DFT results

Zn$_3$CuHf$_4$ (space group #123) by r²SCAN => average DOS within approximately ±0.2 eV of the Fermi level 0.757 states/eV per atom
Mo$_4$TaSe$_{10}$ (space group #1), nanosheet, 2 layers by rev-vdW-DF2 => average DOS within approximately ±0.2 eV of the Fermi level 0.352 states/eV per atom
In$_3$HfSc$_2$ (space group #123), (1 0 1) facet, 9.2 Å film by r2SCAN+D3(BJ)-ATM => average DOS within approximately ±0.2 eV of the Fermi level 0.861 states/eV per atom
In$_6$Au$_2$Pd (space group #71) by SG4 => average DOS within approximately ±0.2 eV of the Fermi level 0.325 states/eV per atom
Ru$_3$NbGe$_2$ (space group #123), (1 1 0) facet, 4.2 Å film by r2SCAN+D3(BJ)+SOC => average DOS within approximately ±0.2 eV of the Fermi level 0.938 states/eV per atom
Mo$_2$WTaC$_4$ (space group #156), (11-20) facet, 5.8 Å film by r²SCAN => average DOS within approximately ±0.2 eV of the Fermi level 0.538 states/eV per atom
WV$_2$Si$_6$ (space group #21), (0 0 1) facet, 6.4 Å film by HSE => average DOS within approximately ±0.2 eV of the Fermi level 0.591 states/eV per atom
HfY$_5$P$_6$ (space group #12), (0 1 0) facet, 5.9 Å film by HSE => average DOS within approximately ±0.2 eV of the Fermi level 0.271 states/eV per atom
Pt2Au2Cu3 (space group P-1), (100) surface, 8.1 Å film by GGA-PBEsol => average DOS within approximately ±0.2 eV of the Fermi level 0.555 states/eV per atom
Ga$_6$Mn$_5$ (space group #71), (0 0 1) facet, 17.7 Å film by HSE12 => average DOS within approximately ±0.2 eV of the Fermi level 0.268 states/eV per atom, spin polarisation near the Fermi level -24.09 %, maximum site-projected spin moment 4.328 Bohr magnetons
Ni$_3$Ta$_2$ (space group #129), (1 1 0) facet, 6.6 Å film by GGA-PBEsol => average DOS within approximately ±0.2 eV of the Fermi level 0.674 states/eV per atom
FeSrN$_2$ (space group #14), (0 1 0) facet, 15.3 Å film by r²SCAN => average DOS within approximately ±0.2 eV of the Fermi level 0.440 states/eV per atom
In$_3$PtY$_4$ (space group #123) by r²SCAN => average DOS within approximately ±0.2 eV of the Fermi level 0.562 states/eV per atom
MnCrVSi (space group #216) by r²SCAN (remark: doubtful) => average DOS within approximately ±0.2 eV of the Fermi level 0.537 states/eV per atom, mean magnitude of the group velocity on the Fermi surface 2.549 10⁵ m/s, spin polarisation near the Fermi level -99.96 %, maximum site-projected spin moment 1.732 Bohr magnetons
Zn$_4$Sc$_2$MgCa (space group #166), (10-10) facet, 4.1 Å film by HSE => average DOS within approximately ±0.2 eV of the Fermi level 0.722 states/eV per atom
RuLaAsO (space group #129) by HSE => average DOS within approximately ±0.2 eV of the Fermi level 0.159 states/eV per atom